DFT results

Crystal; Space group; Method; Remark; Result
Gd2Cu(SeO3)4; P21/c; r²SCAN; -; "m_h at 3° to [001] 4.2 m₀; effective hole mass parallel to b 5.1 m₀"
CuGa5Ru4; P4/mmm; r²SCAN; -; "reflectance at a wavelength of 450 nm 44 %; reflectance at a wavelength of 550 nm 41 %; reflectance at a wavelength of 633 nm 41 %; reflectance at a wavelength of 650 nm 41 %"
Na2O6SnTe; P-31c; r2SCAN shifted to the HSE06 gap; -; "direct absorption onset at α = 1 μm⁻¹ 4.87 eV; calculated absorption onset relative to the band gap 0.58 eV; direct absorption onset at α = 10 μm⁻¹ 5.30 eV; direct absorption coefficient at 589 nm 0.00 per μm; ideal PCE at 0.5 μm absorber thickness (direct transitions only) 0.0 %"
C12H18N2O2; C2/c; r2SCAN+rVV10 shifted to the HSE06 gap; -; "direct absorption onset at α = 1 μm⁻¹ 4.25 eV; calculated absorption onset relative to the band gap 0.04 eV; direct absorption onset at α = 10 μm⁻¹ 4.27 eV; direct absorption coefficient at 589 nm 0.00 per μm; ideal PCE at 0.5 μm absorber thickness (direct transitions only) 0.0 %"
Au4Ga3GeLa2; P-4m2; r²SCAN; -; "interband imaginary permittivity ε″ at 3 eV 9.1; interband imaginary permittivity ε″ at 5 eV 7.2"
AgCeO5V; C2/c; r²SCAN; -; "E_hull 61 meV atom⁻¹; cohesive energy per atom 5.71 eV per atom; D_calc 4.73 g/cm3"
Au2BiMg3; P4/mmm; r²SCAN; -; electronic density of states at the Fermi level N(E_F) 0.30 per eV per atom
CuGaSSe; Cc; r²SCAN; -; conduction-band effective mass 0.14 m₀
La3Zn3Ga2; Cmcm; r²SCAN; -; average interband dielectric loss factor ε″ over the 800–2500 nm band 39
AsGeNSr2; P21/m; r²SCAN; -; "elastic stiffness constant C44 34.7 GPa; elastic stiffness constant C55 25.8 GPa; elastic stiffness constant C66 17.7 GPa; elastic stiffness constant C15 -9.4 GPa; elastic stiffness constant C25 2.4 GPa; elastic stiffness constant C35 8.2 GPa"
GdRu2P2; I4/mmm; r²SCAN; -; "electric field gradient (EFG) V_zz at gadolinium nuclei -7.42 ×10²¹ V/m²; η_Q(Gd) 0.00; absolute value of eQV_zz/h at the gadolinium nucleus 228 MHz; maximum gadolinium nuclear quadrupole resonance (NQR) frequency 114 MHz; electric field gradient (EFG) V_zz at ruthenium nuclei 0.49 ×10²¹ V/m²; η_Q(Ru) 0.00"
RhSn; P63/mmc; r²SCAN; -; "mean atoms-in-molecules (AIM) charge on Rh -0.71 e; mean atoms-in-molecules (AIM) charge on Sn 0.71 e"
La3CO2; Fddd; r²SCAN; -; "mean atoms-in-molecules (AIM) charge on La 1.66 e; mean atoms-in-molecules (AIM) charge on C -2.05 e; mean atoms-in-molecules (AIM) charge on O -1.46 e"
Ca10Pt7Ge3; P63/mcm; r²SCAN; -; "average atomic basin volume of calcium from Bader analysis 14.8 Å³; average atomic basin volume of platinum from Bader analysis 34.5 Å³; average atomic basin volume of germanium from Bader analysis 24.6 Å³"
C5H11O6P; P-1; r2SCAN+rVV10 shifted to the HSE06 gap; -; "long-wavelength refractive index 1.54; electronic part of the relative permittivity (ε_el) 2.36; refractive index n (λ = 589 nm) 1.54; long-wavelength birefringence 0.059; birefringence at 589 nm 0.060; Abbe no. 84"
MnNa3S6Sc2; C2/m; HSE; -; calculated smallest direct band-gap energy E_g,dir 0.78 eV
Ag2Cr2NiS6; C2/m; r²SCAN; -; E(VB) − E(VB−1) in the spin channel of the valence-band maximum 0.04 eV
C16H16CaO5S; Cmc21; r2SCAN+rVV10; -; "1s orbital population per H atom (occupied states) 0.7; occupied H 1s band center relative to the valence band maximum -5.12 eV; 2p orbital population per C atom (occupied states) 2.8; occupied C 2p band center relative to the valence band maximum -4.27 eV; 2p orbital population per O atom (occupied states) 4.8; occupied O 2p band center relative to the valence band maximum -2.53 eV"
BeCuRbSe2; Cmme; r²SCAN; -; formation enthalpy -0.84 eV per atom
CoV3O8; P1; r2SCAN+U shifted to the HSE06 gap; -; "calculated absorption onset relative to the band gap 0.08 eV; direct absorption onset at α = 10 μm⁻¹ 2.60 eV; direct absorption coefficient at 589 nm 0.00 per μm; ideal PCE at 0.5 μm absorber thickness (direct transitions only) 13.5 %"
AgZn; Cmmm; r²SCAN; -; "CIE L* 85; CIELAB red-green coordinate a* 5; CIE 1976 b* coordinate 1; CIELAB chroma 5"
Na4LiCo3O8; C2/m; r2SCAN+U; -; magnetic moment per atom 0.00 μ_B/atom
EuDy2S4; Pnma; r²SCAN; -; "mean atoms-in-molecules (AIM) charge on Eu 1.54 e; mean atoms-in-molecules (AIM) charge on Dy 1.96 e; mean atoms-in-molecules (AIM) charge on S -1.36 e"
Ag2BaSnTe4; I222; r2SCAN+rVV10; -; "electric field gradient (EFG) V_zz at silver nuclei -13.3 ×10²¹ V/m²; η_Q(Ag) 0.26; electric field gradient (EFG) V_zz at barium nuclei -1.62 ×10²¹ V/m²; η_Q(Ba) 0.45; absolute value of eQV_zz/h at the barium nucleus 9.24 MHz; maximum barium nuclear quadrupole resonance (NQR) frequency 4.77 MHz"
CuRu4Y5; P4/mmm; r²SCAN; -; "unscreened Drude plasma frequency ħω_p 5.11 eV; smallest eigenvalue of the unscreened plasma frequency tensor 5.02 eV; lowest volume plasmon energy E_p 11.65 eV; plasmonic quality factor −ε_1/ε_2 at 633 nm 0.03; solar absorptance at zero transmittance 40 %; visible transmittance T_vis at a film thickness of 10 nm 32 %"
Ca2RhPdZn; Imm2; r²SCAN; metallic, and in good metals electrons carry most of the heat; "Pugh's ductility index (B/G) 2.38; longitudinal speed of sound 4.52 km s⁻¹; v_t 2.34 km s⁻¹; mean acoustic wave velocity 2.62 km s⁻¹; Debye characteristic temperature 285 K; κ_L,min 0.68 W/m-K"
P2Pd8Zn; C2/m; r²SCAN; -; bulk resistivity times mean free path along the axis where the product is largest 22.6 ×10⁻¹⁶ Ω m²
Na2O6PbSr3; C2/m; HSE; -; "calculated smallest direct band-gap energy E_g,dir 2.99 eV; calculated band-gap energy (incl. SOC) 2.88 eV; calculated E_g^dir (with SOC) 3.01 eV"
Ge8Ni5Sc9; Immm; r²SCAN; -; "reflectance at a wavelength of 450 nm 39 %; reflectance at a wavelength of 550 nm 46 %; reflectance at a wavelength of 633 nm 50 %; reflectance at a wavelength of 650 nm 50 %"
PdRh3Si2; Pmc21; r²SCAN; -; "unscreened Drude plasma frequency ħω_p 3.21 eV; smallest eigenvalue of the unscreened plasma frequency tensor 2.56 eV; lowest volume plasmon energy E_p 19.42 eV; solar absorptance at zero transmittance 42 %; visible transmittance T_vis at a film thickness of 10 nm 24 %; spectral width of the hyperbolic regime 0.00 eV"
NdAuPb; P63/mmc; r²SCAN; -; "electric field gradient (EFG) V_zz at lead nuclei -9.96 ×10²¹ V/m²; η_Q(Pb) 0.00"
MgSc2; Cmcm; r²SCAN; -; Sc-3d N(E_F) per eV per Sc atom 1.02